When Pd₅GeBi (P4/mmm, No. 123) is calculated with r2SCAN, the unscreened Drude ħω_p is 4.19 eV, the minimum principal-axis bare plasma energy ħω_p,min is 4.09 eV, the energy of the lowest-lying plasmon is 19.58 eV, the plasmonic FOM (−Re ε/Im ε) at 633 nm is 0.33, the fraction of incident sunlight absorbed by an opaque specimen is 38 % and the luminous transmittance T_lum for a 10 nm thin film is 24 %. When Ga₄Cu₃PtSr₂ (P-4m2, No. 115) is calculated with r2SCAN, the imaginary part of the interband dielectric function at 3 eV is 4.9 and the imaginary part of the interband dielectric function at 5 eV is 6.9. When ZrTlPS₅ (P-1, No. 2) is calculated with r²SCAN+rVV10, the effective mass of electrons is 1.30 m_0. We ran r2SCAN on PdF2 (Pbca) and found that its compression modulus is 34 GPa. We ran r2SCAN on AuPd₃Ca (Imma, No. 74) and found that its real part of the relative permittivity at 633 nm is -2.9 and its imaginary permittivity ε″ at 633 nm is 19. We ran r²SCAN+rVV10 on RhMgSrBa (R3m, No. 160) and found that its reflectance at 450 nm is 51 %, its reflectance at 550 nm is 48 %, its reflectance at 633 nm is 48 % and its reflectance at 650 nm is 50 %. When TiF4 (C2/c) is calculated with r²SCAN+rVV10, the B/G is 1.60, the P-wave velocity V_P is 3.37 km/s, the shear wave velocity is 1.97 km/s, the average sound speed v_avg is 2.18 km/s, the Θ_D is 278 K and the κ_ph,min is 0.74 W/(m K). We ran r2SCAN on Cu₇Pd₂Ca₃ (R-3m, No. 166) and found that its mean ε2 over 800–2500 nm (interband only, no Drude term) is 33.